Li3Ce2PuS6 in C2/m by r2SCAN shifted to the HSE06 gap => refractive index at long wavelengths 2.22, electronic permittivity 4.92, refractive index at 589 nm 2.32, birefringence at long wavelengths 0.162, birefringence at 589 nm 0.221, onset of direct absorption at 1 per μm 2.56 eV
Mg4TeSe2S in P-4m2, free carriers (electrons) by r2SCAN with spin–orbit coupling => highest power factor over relaxation time (with a coefficient of at least 100 microvolt per K, 900 K) 18 ×10¹⁰ W/(m K² s)
Zn4O(AsO4)2 in P21/c, substitutional Mo on the As site (MoAs), crystallographic site 4e at (0.34, 0.5, 0.73), synthesis conditions most favoring the defect by r2SCAN with HSE06 band edges (remark: further charges may be stable) => formation energy with Fermi level in mid gap -0.15 eV
Sc3Ni8Pd in R3m by r2SCAN with spin–orbit coupling => magnetic anisotropy constant -0.028 MJ/m³, magnetic anisotropy energy -0.0034 meV per magnetic atom
Bi3InSn2Se8 in C2/m, substitutional Mn on the In site (MnIn), at the chemical potential limit most favorable to the defect by r2SCAN+rVV10 with HSE06 band edges (remark: further charges may be stable) => formation energy with Fermi level in mid gap 0.51 eV
Ni3PtSi4 in P21/m, neutral vacant Pt site (VPt), Pt-rich growth conditions by r2SCAN meta-GGA => unrelaxed formation energy 3.16 eV
Mg5Ga2Bi in I4/mcm by r2SCAN meta-GGA => elastic constant (C12) 19.1 GPa
alpha-PbO2-type GeO2, substitutional C on the O site (CO) by r2SCAN with HSE06 band edges => transition level above valence band (+4/+2) 1.65 eV, transition level below conduction band (+4/+2) 2.33 eV
ZnBeTe2 in Pmn21, native Be interstitial (Be(i)), at the chemical potential limit most favorable to the defect by r2SCAN+rVV10 with HSE06 band edges => formation energy with Fermi level at valence band top (charge +1) 1.60 eV, formation energy with Fermi level at valence band top (charge 0) 2.53 eV, formation energy with Fermi level at valence band top (charge -1) 5.31 eV
apatite Ca5(PO4)3F, T/K = 300 by r2SCAN meta-GGA => lattice thermal conductivity (a) 1.6 W/(m K), lattice thermal conductivity (b) 1.6 W/(m K), lattice thermal conductivity (c) 1.7 W/(m K) [expt.: thermal conductivity 2 W/(m K) (fluorapatite), thermal conductivity 2 W/(m K) (single crystal, along c)]
InGaSeS2 in Cmc21 by r2SCAN+rVV10 => rms displacement along one axis at 0 K (In) 0.041 Å, rms displacement along one axis at 0 K (Ga) 0.045 Å, rms displacement along one axis at 0 K (Se) 0.043 Å, rms displacement along one axis at 0 K (S) 0.052 Å
BaAu2Si in I-42d by r2SCAN meta-GGA => quadrupole coupling size (Au) 576 MHz, highest NQR line (Au) 305 MHz
OI-HfO2, substitutional Ni on the Hf site (NiHf), at the chemical potential limit most favorable to the defect by r2SCAN with HSE06 band edges (remark: further charges may be stable) => formation energy with Fermi level in mid gap 0.51 eV
ZrTiFe2 in P4/mmm by r2SCAN meta-GGA => magnon bandwidth 573 meV
La7Ir3 in P63mc, 193Ir Mössbauer spectrum by r2SCAN meta-GGA => quadrupole splitting (Ir) -4.14 mm/s, field gradient Vzz (Ir) -23.9 ×10²¹ V/m², field gradient's asymmetry (Ir) 0.89
SmMoO4Cl in C2/m by r2SCAN meta-GGA => rms displacement along one axis at 298 K (Sm) 0.086 Å, rms displacement along one axis at 298 K (Mo) 0.086 Å, rms displacement along one axis at 298 K (O) 0.125 Å, rms displacement along one axis at 298 K (Cl) 0.145 Å
Ru2IrGa3 in P4/mmm, 193Ir Mössbauer spectrum by r2SCAN meta-GGA => quadrupole splitting (Ir) -0.76 mm/s, field gradient Vzz (Ir) -4.91 ×10²¹ V/m², field gradient's asymmetry (Ir) 0.00
Sr3Au2Sn3 in Cmcm by r2SCAN meta-GGA => field gradient Vzz (Au) 18.8 ×10²¹ V/m², field gradient's asymmetry (Au) 0.26, quadrupole coupling size (Au) 249 MHz, highest NQR line (Au) 126 MHz
ScVO4 in Cmcm, native Sc interstitial (Sc(i)), at the chemical potential limit most favorable to the defect by r2SCAN with HSE06 band edges (remark: further charges may be stable) => formation energy with Fermi level in mid gap -0.43 eV
Tl4HgF4 in I4/m by r2SCAN+rVV10 => field gradient Vzz (Hg) 2.09 ×10²¹ V/m², field gradient's asymmetry (Hg) 0.00, quadrupole coupling size (Hg) 19.5 MHz, highest NQR line (Hg) 9.76 MHz
CrSbSe2 in R-3m by r2SCAN with spin–orbit coupling => orbital moments (spins along c, Cr) 0.008 μB, orbital moments (spins along c, Se) 0.005 μB, orbital moments (spins along a, Cr) -0.005 μB
Cs4NaCr3Br12 in Im-3m by r2SCAN meta-GGA => spin wave stiffness 431 meV Å², exchange stiffness 3.1 pJ/m
Ti6FeP2 in P-62m by r2SCAN with spin–orbit coupling => magnetic anisotropy constant 0.047 MJ/m³, magnetic anisotropy energy 0.0097 meV per magnetic atom
amorphous Ga2O3, Cu on Ga's site, mean over sites by HSE06 hybrid DFT (remark: this method missed its lab check; a learned potential made the glass; only 1 of 6 sites gave a value) => vertical level above valence band (charge 0 to +1) -0.14 eV, vertical level below conduction band (charge 0 to +1) 3.83 eV